Calculated properties

formula, space group, case, functional, remark, result
Ni2Al3, P-3m1, "H migration by the interstitial mechanism, at the highest saddle for diffusion in three dimensions, H next to 2 Al and 2 Ni", r2SCAN, "rough, from a coarse k-mesh", relaxation volume 3.2 Å³
clean W(110) single-crystal surface, -, "ordered monolayer of the phosphonic acid C18H39O3P (R-PO(OH)2 → RPO3* + H2, R = octadecyl), coverage 4.04 molecules nm⁻², 2 per surface cell", rev-vdW-DF2, not checked against measurements, "reaction energy per molecule (from the uncoated surface and the gas, negative if favourable) -4.81 eV; reaction energy per area (from the uncoated surface and the gas, negative if favourable) -19.4 eV/nm²; work function of the uncoated surface 5.06 eV"
amorphous ternary oxide containing gallium and zinc in a mole ratio of 1 to 1, -, "O atom (neighbours Ga at 1.85 Å (which has 4 O), Ga at 1.87 Å (3 O), Zn at 1.95 Å (4 O); 1.81 Å from the defect) at an O vacancy holding one H (charge -1; as H on metal; the missing O was bonded to 2 Ga and 1 Zn; nearest metals Ga at 1.9 Å, Zn at 1.9 Å, Ga at 2.4 Å, Zn at 3.2 Å and Ga at 3.3 Å)", HSE06 on r²SCAN geometries, "such values missed their lab check; a learned potential made the glass; metals trap two of the electrons, and in HSE06 such forms are almost never as stable as charge +1", quadrupole coupling C_Q of ¹⁷O 5.42 MHz; field-gradient asymmetry η 0.35
ring fragment cyclo[C(CCH3)CCHCHCH] adsorbed on the Si-terminated NiSi2(111) facet, -, -, r²SCAN+rVV10//rev-vdW-DF2, the same calculation in rev-vdW-DF2 missed its lab check, formation energy (against CH4(g) and H2(g)) 8.57 eV
amorphous InGaZnO4 of low density (4.75 g/cm³), -, "In atom (neighbours O at 2.11, 2.11, 2.15, 2.16 and 2.24 Å; nearest metal Zn at 2.92 Å; 2.5 Å from the defect) at interstitial H (charge 0; as H on metal; nearest metals In at 2.3 Å, In at 2.5 Å, In at 2.6 Å, Ga at 2.7 Å and In at 2.8 Å)", HSE06 on r²SCAN geometries, a learned potential made the glass; the structure isn't a minimum in HSE06; this form is never the stable one in HSE06, net s spin on the atom (in its PAW sphere) -0.005 electrons; net p spin on the atom (in its PAW sphere) -0.004 electrons; net d spin on the atom (in its PAW sphere) 0.002 electrons
shorted FeCAP made of (001)-oriented Pca21 Hf0.5Zr0.5O2 and Mo(110) electrodes, -, "8 cation planes thick, ordered alloy, bcc Mo strained to fit the film, abrupt single-domain model, polarization counted from cubic fluorite, with 1/2 O removed and 1/2 N added for each outermost cation at its top interface, polarized toward the top interface, planes counted from the interface that the polarization points away from", r²SCAN+rVV10, not checked against measurements, mean cation Bader charge in cation plane 7 2.66 e; mean cation Bader charge in cation plane 8 2.27 e
isolated neutral S–Se atom pair, -, lowest electronic state identified, scalar-relativistic r²SCAN, -, highest occupied orbital energy (0.5 Å apart) -2.75 eV; highest occupied orbital energy (0.6 Å apart) -3.59 eV; highest occupied orbital energy (0.7 Å apart) -3.30 eV; highest occupied orbital energy (0.8 Å apart) -3.29 eV; highest occupied orbital energy (0.9 Å apart) -3.33 eV; highest occupied orbital energy (1 Å apart) -3.40 eV
Co + Co system (two neutral atoms in free space), -, "most stable electronic state found, E = 0 for the dissociated atoms", scalar-relativistic MP2, "not checked against measurements; far from CCSD(T), as second order isn't enough", interaction energy (1.1 Å apart) 32.32 eV; interaction energy (1.2 Å apart) 15.79 eV; interaction energy (1.3 Å apart) 5.874 eV; interaction energy (1.4 Å apart) 0.367 eV; interaction energy (1.5 Å apart) -2.810 eV; interaction energy (1.6 Å apart) -1.114 eV